Compound	Space group	Theory	Average electron effective mass [m_e]
monoclinic Bi2ScYO8	P2, #3	DFT-PBEsol	0.37